According to HSE06+D3, a 2D form of SnPt2S2Se4 in C2/m, #12 (1 layer) has a computed min. direct gap of 2.543 eV.